Calculated properties

Task: estimate the r2SCAN result for an O atom (bonded to 2 In, 1 Ga and 1 Zn; 2.64 Å from the defect) at an O vacancy (charge 0; the missing O was bonded to 1 In, 1 Ga and 2 Zn; nearest metals Ga at 1.4 Å, Zn at 1.6 Å, Zn at 1.7 Å, In at 2.7 Å and Zn at 3.3 Å) in a-InGaZnO (In:Ga:Zn = 5:1:6) (remark: such values missed their lab check; a learned potential made the glass).
Answer: ¹⁷O quadrupolar coupling constant C_Q 3.47 MHz and electric field gradient asymmetry parameter 0.61

Task: estimate the r2SCAN+rVV10//rev-vdW-DF2 result for the reaction AlH2(dmap)* → AlH(dmap)* + H* on Al/Cu-terminated θ-CuAl2(101) (dmap: 1-dimethylamino-2-propoxide) (remark: the same calculation in rev-vdW-DF2 missed its lab check; a bond is so stretched that an adsorbate may be little more than its pieces; the path may not begin at the reactant's pose).
Answer: reaction barrier measured from the adsorbed reactant 0.32 eV

Q: What does r2SCAN+rVV10//rev-vdW-DF2 give for the reaction Rh(cyclo[CCH2CH2CHCHCH2CH2CH])(Cp)* → Rh(Cp)* + cyclo[CCH2CH2CHCHCH2CH2CH]* on Rh(100) (remark: this method puts whole depositions too far uphill; an adsorbate's ring lies on the surface, and has nearly left its metal)?
A: The energy of reaction with all species adsorbed separately is -0.03 eV.

Q: What does HISS give for V_Ge near the interface of HfO<sub>2</sub>/SiO<sub>2</sub> on Si<sub>0.75</sub>Ge<sub>0.25</sub>(001) strained to Si (7.3 Å into the Si0.75Ge0.25 from interface 4, the lower (001) face of Si0.75Ge0.25 against SiO2, at a site bonded to 1 Ge + 3 Si, Fermi level at the VBM of Si0.75Ge0.25, against Ge) (remark: one site in one model; a nearby site is lower; a lower state of another sort isn't counted; not converged with the cell's size; not checked against measurements)?
A: The E<sub>f</sub> (q = +1) is 3.89 eV.

Task: estimate the r2SCAN result for Co at the Y position in cubic yttria (at the Y site with 6 O neighbors (average distance 2.28 Å), spin moment 5 μB in the +3 charge state and 6 μB in the +2 charge state) (remark: the same atoms are lower as another defect; may be a broken-symmetry spin state; the spin is unsure; one charge would lose its carrier to a band; such energies were too low in their lab check).
Answer: vertical optical emission energy, conduction band to defect, charge +3 before capture 4.25 eV

Task: estimate the r2SCAN on HSE06 geometries result for the vacancy–H complex (V<sub>O</sub>–H<sub>i</sub>) in zircon-type ZrSiO<sub>4</sub> (charge -2, spin 1/2, about C1 symmetry, nucleus: Zr with 1 H at 2.02 Å and 7 O at 2.11 to 2.33 Å, 3.15 Å from the atom with the most spin) (remark: hardly checked against measurements for such a metal; much of the isotropic part may be the PAW potential's error; the isotropic part is numerically unsure by about 3 MHz; the orbital term is left out, and may be large; the isotropic part lacks core polarization; in a test radical the isotropic part was over 25% off the all-electron value).
Answer: isotropic hyperfine parameter a for zirconium-91 -13.1 MHz

Task: estimate the RPBE ΔSCF on r2SCAN+rVV10 geometries result for a Cl atom (in Cl3MoO; bonded to Mo) of the adsorbed product of the step MoOCl4 → MoOCl3* + Cl* on uncovered (111) face of platinum (surface concentration Γ = 0.94 nm⁻²) (remark: its lab check passed, but had no case like this; the program warned about the relaxation's electronic state; the product may have lower forms; a charge-transfer final state, so the main line may lie higher).
Answer: Cl 2p3/2 core-level binding energy relative to E<sub>F</sub> (calibrated against one experimental peak) 197.70 eV

Q: What does r2SCAN give for the Zr–F complex (Zr<sub>Si</sub>–F<sub>i</sub>) in low quartz (silicon dioxide) (lowest-energy structure taken separately for each charge) (remark: the supercell may bias an open shell's anisotropy; not checked against measurements)?
A: The biaxial strain coefficient of the formation energy, (001) plane, tensile strain positive, charge state q = 0 is -108 meV/%, the dE_f/dε for uniaxial stress ∥ [100] (ε > 0 in tension, q = 0, min. over orientations) is -82 meV/% and the strain sensitivity of the defect formation energy under [100] uniaxial tensile stress, signed maximum over orientations (q = 0) is -13 meV/%.